Computed values

Compound & Space group & Case & Theory & Result & experiment \\
\hline
NbOF₃ & Imm2 & - & HSE06 & calculated minimum direct band gap 5.67 eV & - \\
ThAl₂CaO₆ & Pmc2₁ & - & DD-r²SCANH with spin-orbit coupling & excess of the smallest direct bandgap over the fundamental bandgap at the DD-r2SCANH level 0.06 eV & - \\
HfO2: polar orthorhombic HfO2 with 2 La and 2 H added, and 2 Hf and 1 O removed, in charge state −2, structure fe9f68 & - & - & PBEsol & total energy change from the initial state 0.24 eV & - \\
SnSe:Na (N_Na = 10^19.9 cm⁻³, T_growth = 295 °C, anion share = 1) & - & - & r²SCAN & log10 of the p-type carrier density in 1/cm³ 19.90; thermal ionisation energy of the acceptor 0.00104 eV; log10 of the compensating charge density in cm⁻³ 13.2; decimal logarithm of the solubility in atoms per cubic centimetre 19.91; supersaturation in energy terms -0.00419 eV & - \\
PbFCl-type YOCl & - & - & HSE06 & calculated band-gap energy 6.4 eV & - \\
2H-AlGa₃N₄ layer (10 µm, 1e16 cm⁻³ doping) & - & - & PBE bands corrected to HSE06 with PBE electron-phonon scattering, in energy-diffusion and device equations & VBD 1920 V; peak breakdown field 2.93 MV/cm & - \\
Ga₈Ir₃Ho₃ & Immm & (001) facet & r²SCAN & workfunction 4.0 eV & - \\
Nb3C2S2 & P-3m1 & - & r²SCAN & average volume per atom 15 Å³ per atom & - \\
BeLi₂O₂ & I4̄2d & - & GW (G₀W₀@r²SCAN) & calculated band-gap energy 9.1 eV & - \\
RhMg₂Nd & Cmcm & (010) facet & PET-MAD & non-dissociative N₂ adsorption energy for structures optimised and evaluated with a machine-learning interatomic potential -0.92 eV & - \\
GaAl2RhO6 & R-3 & - & r²SCAN & ion-clamped dielectric constant (r²SCAN) 4.59 & - \\
AlZrPd₂ & R3̄m & - & r²SCAN & calculated band-gap energy 0.0 eV & AlZrPd2 (Heusler, Fm-3m): band gap 0 eV (a metal, no gap) \\
TiW4As4 & I4/m & - & r²SCAN & E_f -0.2 eV per atom & - \\
CoPrSi₂ & Cmcm & (110) facet & learned potential, on a structure that it relaxed and DFT didn't & machine-learning force field (MLFF) adsorption energy ΔE_ads of C at a geometry relaxed only with the MLFF 2.22 eV; adsorption energy of CH₃ predicted by a machine-learned interatomic potential on its own optimized structure, with no DFT optimization 0.35 eV; C adsorption energy minus CH₃ adsorption energy from a machine-learned potential (geometry optimised with that potential, not DFT) 1.87 eV & - \\
MnTaSb & F4̄3m & - & r²SCAN & largest atom-resolved magnetic moment 1.77 Bohr magnetons; saturation magnetic polarisation Js 0.21 T; magnitude of the spin polarisation P at the Fermi energy 100 %; energy change from FM to the most stable non-FM ordering 63 meV per magnetic atom & - \\
LaTeBr & Pmmn & (001) surface & r²SCAN+D4 & ionization energy 6.1 eV & - \\